DFT results

When Ge2Sb2S5 (Cm) is calculated with PET-OMAD-S (machine-learned potential), the volume is 22.5 Å³ per atom.
When Cd2SSe (Pmn21) is calculated with GGA-PBEsol, the density is 5.268 g/cm³, the mean distance to the nearest neighbour is 2.551 Å, the lattice constant a is 4.214 Å, the lattice constant b is 7.314 Å, the lattice constant c is 6.870 Å and the mean distance from the Cd site to its 4 nearest neighbours is 2.582 Å.